DFT results

r²SCAN gives an O atom (neighbours Ga at 1.84 Å (which has 3 O), Ga at 1.84 Å (4 O), In at 2.27 Å (5 O); 2.92 Å from the defect) at an O vacancy (charge +1; the missing O was bonded to 1 In, 2 Ga and 1 Zn; nearest metals Ga at 2.0 Å, In at 2.4 Å, Ga at 2.5 Å, Ga at 2.8 Å and Zn at 2.9 Å) in amorphous InGaZnO4 (remark: a learned potential made the glass; it may ionize in a larger cell; this form is never the stable one in HSE06) a net s spin on the atom (in its PAW sphere) of 0.007 electrons and a net p spin on the atom (in its PAW sphere) of 0.047 electrons.